crystal	space group	system	theory	remark	result
NaAu4Ga2	P2_1/c	-	Meep, on r2SCAN	-	wire-grid polarizer extinction ratio at 193 nm 12.1 dB; optical transmission through the wire-grid polarizer (WGP) at 193 nm 24 %
La2MgFeO6	C2/m	-	Meep, on r2SCAN with the gap of HSE06	-	wire-grid polarizer extinction ratio at 193 nm 15.7 dB; optical transmission through the wire-grid polarizer (WGP) at 193 nm 43 %
Ho10Pb4C3	I4/mmm	-	Meep, on r2SCAN	-	wire-grid polarizer extinction ratio at 193 nm 10.7 dB; optical transmission through the wire-grid polarizer (WGP) at 193 nm 26 %
ordered CuGa0.5Al0.5Se2	I-4	-	Meep, on r2SCAN with the gap of HSE06	-	wire-grid polarizer extinction ratio at 193 nm 33.8 dB; optical transmission through the wire-grid polarizer (WGP) at 193 nm 25 %
Cr2Ta2O11	R-3m	gap: HSE06, wavelength: 193, period: 100, width: 30, height: 150	an index that was given by hand	with an index that was given by hand	wire-grid polarizer extinction ratio at 193 nm 31.1 dB; optical transmission through the wire-grid polarizer (WGP) at 193 nm 28 %; real part of the film's complex refractive index at 193 nm 2.01; Im(ñ) of the film at 193 nm 1.35
Ti3Ni13	P-6m2	-	Meep, on r2SCAN	-	wire-grid polarizer extinction ratio at 193 nm 10.9 dB; optical transmission through the wire-grid polarizer (WGP) at 193 nm 26 %
Mg3NiO4	R-3m	-	Meep, on r2SCAN with the gap of HSE06	-	wire-grid polarizer extinction ratio at 193 nm 1.0 dB; optical transmission through the wire-grid polarizer (WGP) at 193 nm 90 %
X1-La2SiO5	-	-	Meep, on r2SCAN with the gap of HSE06	-	wire-grid polarizer extinction ratio at 193 nm 1.9 dB; optical transmission through the wire-grid polarizer (WGP) at 193 nm 86 %
zinc-blende AlN	-	-	Meep, on r2SCAN with the gap of HSE06	-	wire-grid polarizer extinction ratio at 193 nm 7.1 dB; optical transmission through the wire-grid polarizer (WGP) at 193 nm 52 %
La2BiO2	I4/mmm	-	Meep, on r2SCAN+rVV10	-	wire-grid polarizer extinction ratio at 193 nm 24.8 dB; optical transmission through the wire-grid polarizer (WGP) at 193 nm 28 %
CuMnVO4	Cmcm	-	Meep, on r2SCAN+U with the gap of HSE06	-	wire-grid polarizer extinction ratio at 193 nm 25.5 dB; optical transmission through the wire-grid polarizer (WGP) at 193 nm 32 %
chalcopyrite CdSiAs2	-	-	Meep, on r2SCAN+rVV10 with the gap of HSE06	-	wire-grid polarizer extinction ratio at 193 nm 20.8 dB; optical transmission through the wire-grid polarizer (WGP) at 193 nm 34 %
Sb4TeSe2	R-3m	-	Meep, on r2SCAN+D4	-	wire-grid polarizer extinction ratio at 193 nm 9.2 dB; optical transmission through the wire-grid polarizer (WGP) at 193 nm 23 %
UPd6Cu	P4/mmm	-	Meep, on r2SCAN	-	wire-grid polarizer extinction ratio at 193 nm 14.6 dB; optical transmission through the wire-grid polarizer (WGP) at 193 nm 28 %
mu-Nb6Co7	R-3m	-	Meep, on r2SCAN	-	wire-grid polarizer extinction ratio at 193 nm 15.9 dB; optical transmission through the wire-grid polarizer (WGP) at 193 nm 33 %
stannite Cu2HgSiTe4	I-42m	gap: own, wavelength: 193, period: 100, width: 30, height: 150	Meep, on r2SCAN+rVV10	-	wire-grid polarizer extinction ratio at 193 nm 20.4 dB; optical transmission through the wire-grid polarizer (WGP) at 193 nm 29 %
MgGaAlS4	I-4	gap: HSE06, wavelength: 193, period: 100, width: 30, height: 200	Meep, on r2SCAN with the gap of HSE06	-	wire-grid polarizer extinction ratio at 193 nm 45.5 dB; optical transmission through the wire-grid polarizer (WGP) at 193 nm 9 %
Co5Al4Ge	R-3m	gap: HSE06, wavelength: 193, period: 100, width: 30, height: 150	Meep, on r2SCAN	-	wire-grid polarizer extinction ratio at 193 nm 29.3 dB; optical transmission through the wire-grid polarizer (WGP) at 193 nm 28 %
alpha-Mg2V2O7	-	-	Meep, on r2SCAN with the gap of HSE06	-	wire-grid polarizer extinction ratio at 193 nm 33.5 dB; optical transmission through the wire-grid polarizer (WGP) at 193 nm 30 %
Li3Mg2Sn3	Immm	-	Meep, on r2SCAN+rVV10	-	wire-grid polarizer extinction ratio at 193 nm 3.3 dB; optical transmission through the wire-grid polarizer (WGP) at 193 nm 27 %
Zr5Sn3B	P63/mcm	-	Meep, on r2SCAN	-	wire-grid polarizer extinction ratio at 193 nm 22.0 dB; optical transmission through the wire-grid polarizer (WGP) at 193 nm 34 %
Cs2VCl6	Fm-3m	gap: own, wavelength: 193, period: 100, width: 30, height: 150	Meep, on r2SCAN	-	wire-grid polarizer extinction ratio at 193 nm 7.4 dB; optical transmission through the wire-grid polarizer (WGP) at 193 nm 33 %
ordered CuGa0.5Al0.5S2	I-4	-	Meep, on r2SCAN with the gap of HSE06	-	wire-grid polarizer extinction ratio at 193 nm 35.6 dB; optical transmission through the wire-grid polarizer (WGP) at 193 nm 22 %
TaNb4C4	I4/m	-	Meep, on r2SCAN+rVV10	-	wire-grid polarizer extinction ratio at 193 nm 26.0 dB; optical transmission through the wire-grid polarizer (WGP) at 193 nm 30 %
BiSbTe3	R3m	-	Meep, on r2SCAN+rVV10 with the gap of HSE06	-	wire-grid polarizer extinction ratio at 193 nm 8.9 dB; optical transmission through the wire-grid polarizer (WGP) at 193 nm 23 %
Ga3AlO6	R-3	-	Meep, on r2SCAN with the gap of HSE06	-	wire-grid polarizer extinction ratio at 193 nm 5.2 dB; optical transmission through the wire-grid polarizer (WGP) at 193 nm 71 %
SrNi2P4	Fddd	gap: HSE06, wavelength: 193, period: 100, width: 30, height: 300	Meep, on r2SCAN	-	wire-grid polarizer extinction ratio at 193 nm 50.0 dB; optical transmission through the wire-grid polarizer (WGP) at 193 nm 10 %
Co2(SeO3)F2	Pnma	-	Meep, on r2SCAN+U with the gap of HSE06	-	wire-grid polarizer extinction ratio at 193 nm 13.3 dB; optical transmission through the wire-grid polarizer (WGP) at 193 nm 45 %
BaSc2Si3O10	P2_1/m	-	Meep, on r2SCAN with the gap of HSE06	-	wire-grid polarizer extinction ratio at 193 nm 0.0 dB; optical transmission through the wire-grid polarizer (WGP) at 193 nm 96 %
Sc7Cl12	R-3	-	Meep, on r2SCAN with the gap of HSE06	-	wire-grid polarizer extinction ratio at 193 nm 12.6 dB; optical transmission through the wire-grid polarizer (WGP) at 193 nm 49 %
Sr3Au11	Immm	-	Meep, on r2SCAN	-	wire-grid polarizer extinction ratio at 193 nm 10.5 dB; optical transmission through the wire-grid polarizer (WGP) at 193 nm 23 %
RhGa2	Fm-3m	-	Meep, on r2SCAN	-	wire-grid polarizer extinction ratio at 193 nm 23.0 dB; optical transmission through the wire-grid polarizer (WGP) at 193 nm 28 %